DFT results

| crystal | symmetry | case | theory | result |
|---|---|---|---|---|
| crystal of germanium grown at 700 °C with gallium impurities at a density of 10^20.42 cm⁻³ | - | - | HSE (25% exact exchange in Si, 33% in Ge) defect energies with mass action | common logarithm of the number of holes per cubic centimeter 20.42 |
| RbScO2 | #166 | - | DFT-r2SCAN | theoretical direct gap Eg^dir 4.21 eV |
| LiBaSrPt(100) surface | #216 | - | DFT-r2SCAN | surface energy γ 0.10 J m⁻² |
| W2CO2 | P3m1 | (0001) surface, another cut | DFT-r2SCAN | surface energy γ 0.04 J m⁻² |